ZnIrSr (P-6m2) was studied in DFT (r2SCAN), where its volumetric mass density equals 8.354 g/cc, its average nearest-neighbor distance equals 2.735 Å, its lattice parameter a equals 4.258 Å, its c-axis length equals 4.370 Å and its average distance from the Ir site to its 3 nearest neighbors equals 2.458 Å.